## MnFe5Co2 in Pmmm
DFT (PBEsol) results
density of states within about 0.2 eV of the Fermi energy: 0.846 states/eV per atom
spin polarization P close to the Fermi level: 41.46 %
maximum local spin moment: 2.497 μ_B

## Li4HF3 in Pm-3m
DFT-LDA results
lowest q = 0 optical phonon frequency ν_opt (minus sign if imaginary): 239.2 cm⁻¹

## AgYF4 in P4/mmm
LAK results
ΔE_f: -3.53 eV atom⁻¹

## Al4Co5 in I4/mmm
optB88-vdW results
net magnetic moment μ: 0.53 μ_B/atom